CaAlIn (I4/mmm) / PET-OMat-S (machine-learned potential) / frequency of the lowest Γ-point optical mode (negative values denote imaginary frequencies) 67.80 cm^-1
Ti<sub>3</sub>S<sub>2</sub>Se<sub>3</sub>Te (P3m1, #156), +1.8% shear deformation between [11-20] and [1-100] / rVV10 / frequency of the lowest Γ-point optical mode (negative values denote imaginary frequencies) 22.80 cm^-1
Ti3VCN3 (P4mm) / PBEsol / frequency of the lowest Γ-point optical mode (negative values denote imaginary frequencies) 184.2 cm^-1
AlCo<sub>2</sub>Si<sub>2</sub> (P-3m1, #164), (0001)-plane biaxial strain: +3%, cell clamped out of plane / PBEsol / frequency of the lowest Γ-point optical mode (negative values denote imaginary frequencies) 187.5 cm^-1